DFT-HSE06 predicts that Ag1 Al1 Sc4 Se8 in P-42m (under uniaxial strain of -2.4% in the [100] direction) has a c-axis lattice parameter of 11.57 Å, a mass density of 3.830 g/cm3, a mean nearest-neighbour (NN) spacing of 2.488 Å, a min. Ag–1NN distance of 2.676 Å, a longest Ag bond length in the first coordination shell of 2.676 Å and an average lateral strain of 0.985 %.

HSE06+D3 gives tetragonal CHN (at 0.5 GPa) a c-axis lattice parameter of 4.233 Å, a mass density of 1.155 g/cm3, a mean nearest-neighbour (NN) spacing of 1.105 Å, a min. C–1NN distance of 1.083 Å, a longest C bond length in the first coordination shell of 1.149 Å and a ΔV/V of -6.625 %. Experimentally, CHN (tetragonal, I4mm) at ambient pressure has c = 4.34 Å (193 K).

r2SCAN+D3(BJ) gives S2 Se2 Sn3 Te2 in P3m1 (remark: doubtful) a c-axis lattice parameter of 18.99 Å.

DFT-PBEsol gives hexagonal close-packed Ni ((10-10) plane strained biaxially by -3%) a c-axis lattice parameter of 3.900 Å, a mass density of 9.675 g/cm3, a mean nearest-neighbour (NN) spacing of 2.370 Å, a min. Ni–1NN distance of 2.370 Å, a longest Ni bond length in the first coordination shell of 2.481 Å and a lattice strain perpendicular to the (10-10) planes of 3.017 %. Experimentally, unstrained Ni (cubic, Fm-3m) has a density of 8.9 g/cm³ (293 K). Experimentally, unstrained Ni (hexagonal, P63/mmc) has a = 2.5, c = 4.09 Å (condensed from nickel vapour).